Calculated properties

Q: What does PBEsol ΔSCF on r2SCAN+rVV10 geometries give for a surface Ga atom (bonded to 4 O, and to N of the adsorbate; 1.1 Å below the adsorbate-free surface's top heavy atom) beside the adsorbed product of the step O-In(NMe2)2* + H2O → O-In(NMe2)(OH)* + HNMe2 (earlier: In(NMe2)3 monomer binds at O-H and loses NMe2 as HNMe2) on amorphous InGaZnO4 with 6.9 OH per nm² (coverage 0.86 per nm²) (remark: its lab check passed, but had no case like this; one small patch, and a learned potential made the glass; the surface is metastable, as it has a lower form; the product may have lower forms)?
A: The binding energy offset of the gallium 2p3/2 photoemission peak from the substrate's own peak is 0.18 eV.